When monoclinic Y₂GeRuO₈ in C2, no. 5 is calculated with DFT-r2SCAN (remark: elastically unstable), the elastic constant (C46) is 24.7 GPa.
When monoclinic Ti(TeO₃)₂ in P2₁/c, no. 14 is calculated with DFT-r2SCAN, the elastic constant (C46) is 19.0 GPa.
When BaLaSi2 in Cmcm is calculated with DFT-r2SCAN, the elastic constant (C11) is 90.9 GPa, the elastic constant (C12) is 25.2 GPa, the elastic constant (C13) is 37.9 GPa, the elastic constant (C22) is 63.9 GPa, the elastic constant (C23) is 9.1 GPa and the elastic constant (C33) is 109 GPa.
When monoclinic Ca₃Pd₄Sn₂ in C2/m, no. 12 is calculated with DFT-r2SCAN, the elastic constant (C44) is 37.1 GPa, the elastic constant (C55) is 21.0 GPa, the elastic constant (C66) is 22.2 GPa, the elastic constant (C15) is 0.5 GPa, the elastic constant (C25) is 8.8 GPa and the elastic constant (C35) is 9.9 GPa.
When monoclinic Zr₂NbSe₄ in C2/m, no. 12 is calculated with DFT-r2SCAN, the elastic constant (C11) is 131 GPa, the elastic constant (C12) is 49.9 GPa, the elastic constant (C13) is 57.7 GPa, the elastic constant (C22) is 123 GPa, the elastic constant (C23) is 51.2 GPa and the elastic constant (C33) is 136 GPa.
We ran DFT-r2SCAN on monoclinic Sr₂Cu₂S₃ in C2/m, no. 12 and found that its elastic constant (C44) is 12.3 GPa, its elastic constant (C55) is 18.6 GPa, its elastic constant (C66) is 41.5 GPa, its elastic constant (C15) is -15.9 GPa, its elastic constant (C25) is -6.5 GPa and its elastic constant (C35) is -20.3 GPa.
We ran DFT-r2SCAN on Ti8IrPd3 in P4/mmm and found that its elastic constant (C11) is 256 GPa, its elastic constant (C12) is 111 GPa, its elastic constant (C13) is 134 GPa, its elastic constant (C33) is 189 GPa, its elastic constant (C44) is 95.5 GPa and its elastic constant (C66) is 78.3 GPa.
When monoclinic ScPdAu₆ in C2/m, no. 12 is calculated with DFT-r2SCAN, the elastic constant (C46) is 15.9 GPa.
We ran DFT-r2SCAN on Pd4Sn3 in I4/mmm (remark: elastically unstable) and found that its elastic constant (C11) is 118 GPa, its elastic constant (C12) is 107 GPa, its elastic constant (C13) is 109 GPa, its elastic constant (C33) is 195 GPa, its elastic constant (C44) is -3.0 GPa and its elastic constant (C66) is 15.3 GPa.
We ran DFT-r2SCAN on rhombohedral LaY₄Al₂ in R3̄m, no. 166 and found that its elastic constant (C11) is 90.4 GPa, its elastic constant (C12) is 36.6 GPa, its elastic constant (C13) is 18.7 GPa, its elastic constant (C33) is 111 GPa, its elastic constant (C44) is 29.6 GPa and its elastic constant (C14) is 14.0 GPa.
We ran DFT-r2SCAN on tetragonal Mg₄In₄Sn₅ in I4/m, no. 87 (remark: elastically unstable) and found that its elastic constant (C16) is -3.5 GPa.
When triclinic Co₂Fe₃P₆TeO₂₄ in P1, no. 1 is calculated with r²SCAN+U, the elastic constant (C24) is -7.7 GPa, the elastic constant (C25) is -3.3 GPa, the elastic constant (C26) is -17.3 GPa, the elastic constant (C34) is -8.9 GPa, the elastic constant (C35) is -14.4 GPa and the elastic constant (C36) is -8.6 GPa.
We ran DFT-r2SCAN on monoclinic Ca₆Ga₂O in P2₁/c, no. 14 and found that its elastic constant (C44) is 28.7 GPa, its elastic constant (C55) is 25.2 GPa, its elastic constant (C66) is 13.2 GPa, its elastic constant (C15) is -0.2 GPa, its elastic constant (C25) is -2.7 GPa and its elastic constant (C35) is 1.3 GPa.
We ran r²SCAN+U on monoclinic Mn₂CrO₄ in C2/c, no. 15 and found that its elastic constant (C46) is -0.1 GPa.
We ran r²SCAN+rVV10 on Ba6BiP3 in P21/m and found that its elastic constant (C46) is -0.6 GPa.
When triclinic Sb₁₆Se₂₁S₃ in P1̄, no. 2 is calculated with r²SCAN+rVV10, the elastic constant (C44) is 9.0 GPa, the elastic constant (C55) is 12.2 GPa, the elastic constant (C66) is 20.4 GPa, the elastic constant (C14) is -0.2 GPa, the elastic constant (C15) is 0.0 GPa and the elastic constant (C16) is 11.6 GPa.
We ran DFT-r2SCAN on EuMoO4F in P21/c and found that its elastic constant (C46) is 3.8 GPa.
When monoclinic Ba₂SiO₂S₂ in P2₁/m, no. 11 is calculated with DFT-r2SCAN, the elastic constant (C11) is 76.6 GPa, the elastic constant (C12) is 32.2 GPa, the elastic constant (C13) is 23.6 GPa, the elastic constant (C22) is 103 GPa, the elastic constant (C23) is 24.8 GPa and the elastic constant (C33) is 68.4 GPa.
When monoclinic TaS₄ in C2/c, no. 15 is calculated with r²SCAN+rVV10, the elastic constant (C46) is -4.4 GPa.
We ran r²SCAN+rVV10 on Ba2CuO2I in P21/m and found that its elastic constant (C44) is 7.8 GPa, its elastic constant (C55) is 11.3 GPa, its elastic constant (C66) is 18.8 GPa, its elastic constant (C15) is 3.0 GPa, its elastic constant (C25) is 4.8 GPa and its elastic constant (C35) is 1.4 GPa.
We ran DFT-r2SCAN on Li2SiO3 in Cmc21 and found that its elastic constant (C44) is 76.1 GPa, its elastic constant (C55) is 57.4 GPa and its elastic constant (C66) is 42.0 GPa.
When triclinic TiV₂Te₆ in P1̄, no. 2 is calculated with r²SCAN+rVV10, the elastic constant (C24) is -1.6 GPa, the elastic constant (C25) is -1.5 GPa, the elastic constant (C26) is -10.2 GPa, the elastic constant (C34) is -1.4 GPa, the elastic constant (C35) is -6.1 GPa and the elastic constant (C36) is -2.6 GPa.
When hexagonal La₅Sn₃Cl in P6₃/mcm, no. 193 is calculated with DFT-r2SCAN, the elastic constant (C11) is 114 GPa, the elastic constant (C12) is 38.9 GPa, the elastic constant (C13) is 34.0 GPa, the elastic constant (C33) is 72.2 GPa and the elastic constant (C44) is 33.1 GPa.
We ran DFT-r2SCAN on orthorhombic NbVMo₆ in Amm2, no. 38 and found that its elastic constant (C44) is 88.7 GPa, its elastic constant (C55) is 156 GPa and its elastic constant (C66) is 87.8 GPa.